Computed values

Q: What does SevenNet-0 (machine-learned potential) give for FeRh₂Sn (I4/mmm) (remark: not the ground state)?
A: The highest Γ-point phonon frequency of the simulation cell is 198.2 cm^-1.